Computed values

Co2N in Pbcn | MACE-MPA-0 (machine-learned potential) | total-energy difference E − E_Pnnm 14.81 meV/atom
rhombohedral barium hafnium bismuth oxide Ba2HfBiO6 in R-3, #148 | SevenNet-l3i5 (machine-learned potential) (remark: without LO-TO splitting) | highest phonon wavenumber at q = 0 (without LO–TO splitting) 694 cm^-1
HgGe3C2 in P3m1 | DFT (r2SCAN) | near-Fermi-level density of states (DOS, window half-width ≈ 0.2 eV) 0.273 states/eV per atom
orthorhombic Co-Pt-Ni compound CoPt3Ni4 in Imm2, #44, (100)-plane biaxial strain: +2% | DFT (LDA) | net magnetic moment μ 0.66 μB/atom
AlRu2MoN4 in P3m1, on the lattice of CrRu2MoN4 | DFT-PBEsol | theoretical electronic band gap 0.00 eV
monoclinic BaLaNiSbO6 in Cm, #8 | hybrid DFT (HSE06) | volume 13.0 Å^3/atom
rhombohedral indium gallium aluminum nitride InGa4Al2N7 in R3m, #160 | MACE-MPA-0 (machine-learned potential) | shear modulus (VRH average) 90.93 GPa | aggregate Young's modulus Y (VRH) 229.6 GPa | stiffness matrix element C11 315.5 GPa | stiffness matrix element C12 98.34 GPa | stiffness matrix element C13 68.12 GPa | stiffness matrix element C33 348.9 GPa
tetragonal Sn6Si3C in I-4m2, #119, pressurized to 2 GPa | SG4 | theoretical electronic band gap 0.00 eV